Calculated properties

| compound | symmetry | method | result |
|---|---|---|---|
| C20H17O2P | Cc, no. 9 | r²SCAN+rVV10 | n(C 2p) per atom summed over filled states 2.9; normalized first moment of the occupied C 2p projected density of states about the VBM -4.06 eV; n(H 1s) per atom summed over filled states 0.7; normalized first moment of the occupied H 1s projected density of states about the VBM -5.12 eV; n(P 3p) per atom summed over filled states 1.8; normalized first moment of the occupied P 3p projected density of states about the VBM -4.83 eV |
| Ga4Pd2La | Pnma, no. 62 | DFT (r2SCAN) | n(Ga 4s) per atom summed over filled states 1.1; centroid of the occupied Ga 4s PDOS (EF = 0) -6.51 eV; n(Ga 4p) per atom summed over filled states 2.0; centroid of the occupied Ga 4p PDOS (EF = 0) -3.34 eV |
| CdMgO2 | Pmmn, no. 59 | DFT (r2SCAN) | n(Cd 4d) per atom summed over filled states 9.9; normalized first moment of the occupied Cd 4d projected density of states about the VBM -6.86 eV; n(O 2p) per atom summed over filled states 5.4; normalized first moment of the occupied O 2p projected density of states about the VBM -2.17 eV |
| U2Pa2Se7 | Imm2, no. 44 | DFT (r2SCAN) | n(Pa 6d) per atom summed over filled states 2.4; n(Pa 5f) per atom summed over filled states 1.8; centroid of the occupied Pa 5f PDOS (EF = 0) -1.39 eV; n(U 6d) per atom summed over filled states 2.2; n(U 5f) per atom summed over filled states 3.1; centroid of the occupied U 5f PDOS (EF = 0) -0.57 eV |
| SrGe7N10 | Pc, no. 7 | DFT (r2SCAN) | n(Ge 4s) per atom summed over filled states 0.8; normalized first moment of the occupied Ge 4s projected density of states about the VBM -9.85 eV; n(Ge 4p) per atom summed over filled states 1.2; normalized first moment of the occupied Ge 4p projected density of states about the VBM -4.41 eV; n(N 2p) per atom summed over filled states 4.4; normalized first moment of the occupied N 2p projected density of states about the VBM -2.95 eV |
| Cu2BaF7 | C2/c, no. 15 | DFT (r2SCAN) | n(Ba 5p) per atom summed over filled states 6.0; centroid of the occupied Ba 5p PDOS (EF = 0) -10.51 eV; n(Cu 3d) per atom summed over filled states 8.9; centroid of the occupied Cu 3d PDOS (EF = 0) -3.53 eV; n(F 2p) per atom summed over filled states 5.7; centroid of the occupied F 2p PDOS (EF = 0) -3.87 eV |
| HfMgSr2S5 | Cmc21, no. 36 | DFT (r2SCAN) | n(Hf 5d) per atom summed over filled states 2.5; n(S 3p) per atom summed over filled states 5.2; normalized first moment of the occupied S 3p projected density of states about the VBM -1.85 eV |
| IrRhCoTi | Pmmm, no. 47 | DFT (r2SCAN) | n(Ti 3d) per atom summed over filled states 2.8; centroid of the occupied Ti 3d PDOS (EF = 0) -2.62 eV; n(Co 3d) per atom summed over filled states 7.7; centroid of the occupied Co 3d PDOS (EF = 0) -2.29 eV; n(Rh 4d) per atom summed over filled states 8.3; centroid of the occupied Rh 4d PDOS (EF = 0) -2.94 eV |